Mg3Ag7Hg2 (space group C2/m) | r2SCAN meta-GGA | ΔHf: -0.1 eV atom⁻¹
NaCl-type zirconium monosulfide | r2SCAN meta-GGA | ΔHf: -1.6 eV atom⁻¹
orthorhombic dicobalt silicide | revTPSS | ΔHf: -0.5 eV atom⁻¹ [lab value: formation enthalpy = -0.399 eV/atom (298 K, listed as formation energy)]
β-tellurium monoiodide | rev-vdW-DF2 | ΔHf: -0.1 eV atom⁻¹ [lab value: TeI (α, P-1): formation enthalpy = -7.91 kJ/mol (298.15 K, e.m.f.)]
TiTa2C3 (space group P-3m1) | r2SCAN meta-GGA | ΔHf: -0.8 eV atom⁻¹
NbMn2NiP2 (space group Pmc2_1) | r2SCAN meta-GGA | ΔHf: -0.7 eV atom⁻¹
FeB-type titanium monosilicide | r2SCAN meta-GGA | ΔHf: -0.8 eV atom⁻¹ [lab value: formation enthalpy = -39.2 kcal/mol (298 K)]
CoSeS (space group P2_13) | r2SCAN meta-GGA | ΔHf: -0.4 eV atom⁻¹
Cd3Ga2Te6 (space group C2) | r2SCAN meta-GGA | ΔHf: -0.5 eV atom⁻¹
copper zinc silicon sulfide (space group Pc) | r2SCAN meta-GGA | ΔHf: -0.7 eV atom⁻¹
Y3C2 (space group P-3m1) | optB86b-vdW | ΔHf: -0.4 eV atom⁻¹
BaCaF4 (space group Cmc21) | r2SCAN meta-GGA | ΔHf: -4.1 eV atom⁻¹
TaPd (space group P4/nmm) | r2SCAN meta-GGA | ΔHf: -0.4 eV atom⁻¹
Fe4Zn5 (space group I4/mmm) | r2SCAN meta-GGA | ΔHf: 0.0 eV atom⁻¹
ScTaC (space group Pmmn) | r2SCAN meta-GGA | ΔHf: -0.6 eV atom⁻¹
NaIrS2 (space group R-3m) | r2SCAN meta-GGA | ΔHf: -0.8 eV atom⁻¹